{"formula": "GeO5Ti2", "sg": "Pca21", "xc": "r2SCAN+U", "theoretical density [g/cm³]": 4.20, "decomposition energy ΔEd (compound minus competing phases) [meV per atom]": 42}
{"formula": "Cs4STe", "sg": "P4/mmm", "xc": "r2SCAN", "theoretical density [g/cm³]": 3.66, "decomposition energy ΔEd (compound minus competing phases) [meV per atom]": 17, "atomisation energy per atom [eV atom⁻¹]": 2.54}